{"compound": "AgNiCrF6", "space_group": "P-31c", "method": "r2SCAN+U shifted to the HSE06 gap", "refractive index at 589 nm (across c)": 1.59, "refractive index at 589 nm (along c)": 1.57}
{"compound": "Rh3InC", "space_group": "Pm-3m", "method": "DFT (r2SCAN)", "field gradient Vzz (Rh) [×10²¹ V/m²]": 1.07, "field gradient's asymmetry (Rh)": 0.00, "field gradient Vzz (In) [×10²¹ V/m²]": 0.00, "field gradient Vzz (C) [×10²¹ V/m²]": 0.00}
{"compound": "La2Pd5Au12", "space_group": "R-3m", "method": "DFT (r2SCAN)", "field gradient Vzz (La) [×10²¹ V/m²]": 4.16, "field gradient's asymmetry (La)": 0.00, "quadrupole coupling size (La) [MHz]": 20.7, "highest NQR line (La) [MHz]": 4.44}
{"compound": "MgMn4S8", "space_group": "R-3m", "method": "DFT (r2SCAN)", "net moment [μB per atom]": 0.3}
{"compound": "Pd7Pt2Ga2", "space_group": "Imm2", "method": "DFT (r2SCAN)", "mean interband ε2 from 800 to 2500 nm": 58}
{"compound": "Hf4Au2CN", "space_group": "P-3m1", "method": "DFT (r2SCAN)", "states at the Fermi level [per eV per atom]": 0.57}
{"compound": "V3Mn4Si", "space_group": "R-3m", "method": "DFT (r2SCAN)", "elastic constant (C11) [GPa]": 252, "elastic constant (C12) [GPa]": 54.4, "elastic constant (C13) [GPa]": 38.1, "elastic constant (C33) [GPa]": 274, "elastic constant (C44) [GPa]": 78.6, "elastic constant (C14) [GPa]": -24.9}
{"compound": "Ba2EuNbO6", "space_group": "C2/c", "method": "DFT (r2SCAN)", "nearest neighbours (Nb–O) [Å]": 2.00, "nearest neighbours (Eu–O) [Å]": 2.29, "nearest neighbours (Ba–O) [Å]": 2.73}
{"compound": "Cs4PbCd3Cl12", "space_group": "Im-3m", "method": "hybrid DFT (HSE06)", "calculated band gap with spin-orbit coupling [eV]": 3.42}
{"compound": "Pd2RhTe6", "space_group": "C2/m", "method": "r2SCAN+rVV10", "electrons per atom (filled shells, Te 5p)": 4.1, "band centre from the Fermi level (filled shells, Te 5p) [eV]": -3.23}
{"compound": "Sr3IO6", "space_group": "R-3", "method": "DFT (r2SCAN)", "calculated least direct gap [eV]": 1.69, "calculated band gap with spin-orbit coupling [eV]": 1.20}
{"compound": "K2TlInSe4", "space_group": "I-4", "method": "r2SCAN+rVV10 shifted to the HSE06 gap", "calculated onset above band gap [eV]": 0.09, "onset of direct absorption at 10 per μm [eV]": 2.69, "direct absorption at 589 nm [per μm]": 2.2, "efficiency of an ideal solar cell 0.5 μm thick by direct absorption [%]": 24.9}
{"compound": "zinc-blende GaN", "space_group": "F-43m", "method": "DFT (r2SCAN)", "mean Bader charge (Ga) [e]": 1.64, "mean Bader charge (N) [e]": -1.64}
{"compound": "BaGa2O4", "space_group": "P63", "method": "DFT (r2SCAN)", "mean electron mass [electron masses]": 0.39}
{"compound": "SnCl2·2H2O", "space_group": "P21/c", "method": "hybrid DFT (HSE06)", "calculated band gap [eV]": 4.8}
{"compound": "MoFe6Al5", "space_group": "Immm", "method": "DFT (r2SCAN)", "field gradient Vzz (Mo) [×10²¹ V/m²]": -3.20, "field gradient's asymmetry (Mo)": 0.67, "quadrupole coupling size (Mo) [MHz]": 1.70, "highest NQR line (Mo) [MHz]": 0.476}